CdBe2Se3 (space group Fdd2), interstitial P by the study of a defect (r2SCAN, against HSE06's band edges) -> mid-gap defect formation energy in the most favourable chemical-potential limit 2.96 eV, energy to form the interstitial from its elemental reservoir at a mid-gap Fermi level 2.96 eV